Computed values

[PBEsol] α-cristobalite SiO2(101) with 4.9 single silanols per nm², band of the O-H stretch of weakly hydrogen-bonded OH bonded to Si (the 2nd highest in wavenumber of 3 such; one mode per cell) at the reacting site after the step Zr-O-H* + HfCl4 → Zr-O-HfCl3* + HCl (earlier: ZrCl4 binds at O-H and loses Cl as HCl, then H2O replaces the grafted group's Cl with OH, releasing HCl (three times)), 1.6 nm² cell (remark: not checked against measurements; the product may have lower forms): infrared intensity (per cell, field normal to the surface) = 220 km/mol